RuCl(CO)3(ads) → RuCl(CO)2(ads) + CO(ads) on RuAl(100) with Al termination was studied in RPBE//rev-vdW-DF2 (remark: the saddle has no imaginary mode on a rigid slab), where its transition-state energy relative to the adsorbed reactant equals 0.42 eV.

the decomposition Al(CH3)I* → Al(CH3)* + I* over Al-terminated γ-TiAl(110) was studied in r2SCAN+rVV10//rev-vdW-DF2 (remark: the same calculation in rev-vdW-DF2 missed its lab check; the slab's lower magnetic state isn't used), where its transition-state energy relative to the adsorbed reactant equals 0.02 eV.

Within RPBE//rev-vdW-DF2, AlHCl(ads) → AlH(ads) + Cl(ads) on NiAl(110) with mixed Al/Ni termination (remark: the saddle has no imaginary mode on a rigid slab) is found to have a transition-state energy relative to the adsorbed reactant of 0.88 eV.

*Ru(CH2CHCH2)2 → *Ru(CH2CHCH2)(CH2CCH2) + *H over Ru(0001) was studied in optB88-vdW//rev-vdW-DF2 (remark: the same calculation in rev-vdW-DF2 missed its lab check; the barrier may be far too high, as the path may not begin at the reactant's lowest pose), where its transition-state energy relative to the adsorbed reactant equals 0.65 eV.

surface decomposition of CH3CCH* to CH3CC* + H* on the Al termination of θ-CuAl2(001) was studied in RPBE//rev-vdW-DF2, where its transition-state energy relative to the adsorbed reactant equals 1.63 eV and its transition-state energy referenced to the vapor-phase reactant equals 0.04 eV.

the reaction Ta(NH3)Br5* → Ta(NH2)Br5* + H* on N-terminated ε-TaN(10-11) was studied in r2SCAN+rVV10//rev-vdW-DF2 (remark: the same calculation in rev-vdW-DF2 missed its lab check), where its transition-state energy relative to the adsorbed reactant equals 0.32 eV.

the elementary step cyclo[CH(SiCl)CHCHCHCH]* → c-C5H5* + SiCl* on the nickel-terminated δ-Ni2Si(100) surface (cell with b < a < c) was studied in optB88-vdW//rev-vdW-DF2 (remark: the same calculation in rev-vdW-DF2 missed its lab check), where its transition-state energy relative to the adsorbed reactant equals 0.58 eV.

Within optB88-vdW//rev-vdW-DF2, the surface reaction *HBr → *Br + *H on the Mo(110) surface already carrying 6.2 bromine atoms per nm² (1.12 nm² cell) (remark: the same calculation in rev-vdW-DF2 missed its lab check on clean surfaces' barriers; the saddle is mainly another motion than the bond's breaking) is found to have a transition-state energy relative to the adsorbed reactant of 0.06 eV and a reverse activation energy relative to the separately adsorbed products of 2.24 eV.

the reaction HN(CH3)2* → CH3NHCH2* + H* on W(110) was studied in r2SCAN+rVV10//rev-vdW-DF2 (remark: the same calculation in rev-vdW-DF2 missed its lab check), where its transition-state energy relative to the adsorbed reactant equals 0.59 eV and its transition-state energy referenced to the vapor-phase reactant equals -0.97 eV.

Within r2SCAN+rVV10//rev-vdW-DF2, CHC(O)O* → CO2* + CH* on Ir(111) (remark: the same calculation in rev-vdW-DF2 missed its lab check) is found to have a transition-state energy relative to the adsorbed reactant of 0.59 eV.

Within r2SCAN+rVV10//rev-vdW-DF2, the elementary step *CH2C → *CHC + *H on the Si/Ti-terminated (131) facet of TiSi2 (C54 structure, a < b < c) (remark: the same calculation in rev-vdW-DF2 missed its lab check) is found to have a transition-state energy relative to the adsorbed reactant of 1.12 eV.

the reaction Co(iPr-amd)* → Co(CH3CH(CH2)NC(CH3)NCH(CH3)CH3)* + H* on Al/Co-terminated CoAl(110) (iPr-amd: N,N'-diisopropylacetamidinate) was studied in RPBE//rev-vdW-DF2 (remark: the program warned about an electronic state), where its transition-state energy relative to the adsorbed reactant equals 0.32 eV.

Within rev-vdW-DF2, *CH3CNH → *CH2CNH + *H over Rh(111) (remark: this method missed its lab check) is found to have a transition-state energy relative to the adsorbed reactant of 0.81 eV.

CH3C(O)CHCCH(ads) → CH3CCHCCH(ads) + O(ads) on IrAl(110) with mixed Al/Ir termination was studied in optB88-vdW//rev-vdW-DF2 (remark: the same calculation in rev-vdW-DF2 missed its lab check), where its transition-state energy relative to the adsorbed reactant equals 1.06 eV.

SiClOH* → OH* + SiCl* on Ru/Si-terminated RuSi(110) with the CsCl structure was studied in rev-vdW-DF2 (remark: this method missed its lab check), where its transition-state energy relative to the adsorbed reactant equals 1.20 eV.

SiClN(CH3)2* → N(CH3)2* + SiCl* on Si-terminated PtSi(011) (lattice parameters b < a < c) was studied in optB88-vdW//rev-vdW-DF2 (remark: the same calculation in rev-vdW-DF2 missed its lab check), where its transition-state energy relative to the adsorbed reactant equals 0.50 eV.

Within optB88-vdW//rev-vdW-DF2, loss of one H atom from adsorbed SiHCH3 to the surface, forming SiCH3* and H*, on Si-terminated WSi2(112) in the tetragonal phase (remark: the same calculation in rev-vdW-DF2 missed its lab check; the barrier may be too low, as DFT didn't follow the whole path) is found to have a transition-state energy relative to the adsorbed reactant of 0.56 eV.

*CH3CH(CH3)NC(CH3)(O)NCH(CH3)CH3 → *CH3CH(CH3)NC(CH3)(O)NC(CH3)CH3 + *H over Co(0001) was studied in optB88-vdW//rev-vdW-DF2 (remark: the same calculation in rev-vdW-DF2 missed its lab check), where its transition-state energy relative to the adsorbed reactant equals 0.53 eV.

CH2N(ads) → CH2(ads) + N(ads) on NiSi(111) with mixed Ni/Si termination was studied in rev-vdW-DF2 (remark: this method missed its lab check), where its transition-state energy relative to the adsorbed reactant equals 1.57 eV.

Within optB88-vdW//rev-vdW-DF2, the surface reaction CH* → C* + H* over the Al-terminated (110) plane of Al3Ti (remark: the same calculation in rev-vdW-DF2 missed its lab check) is found to have a transition-state energy relative to the adsorbed reactant of 1.19 eV.

the reaction Mo((CH3)3CN)2(N(CH3)2)* → Mo((CH3)3CN)2* + N(CH3)2* on Si-terminated hexagonal MoSi2(10-11) was studied in r2SCAN+rVV10//rev-vdW-DF2 (remark: the same calculation in rev-vdW-DF2 missed its lab check), where its transition-state energy relative to the adsorbed reactant equals 0.49 eV.

the reaction chain-C6* → 2 CCC* on Si-terminated MnP-type RhSi(011) (axes b < a < c) (chain-C6: a chain of bare carbon atoms) was studied in RPBE//rev-vdW-DF2, where its transition-state energy relative to the adsorbed reactant equals 1.73 eV.

the reaction Ti(NH3)(Cp)* → Ti(NH3)* + (Cp)* on N/Ti-terminated TiN(100) was studied in r2SCAN+rVV10//rev-vdW-DF2 (remark: the same calculation in rev-vdW-DF2 missed its lab check), where its transition-state energy relative to the adsorbed reactant equals 1.90 eV.

Within RPBE//rev-vdW-DF2, the reaction cyclo[C(CH3)CH2CH2CH2CH2]* → cyclo[C(CH3)CH2CH2CH2CH]* + H* on Si-terminated ZrSi2(021) (axes c < a < b) is found to have a transition-state energy relative to the adsorbed reactant of 1.54 eV.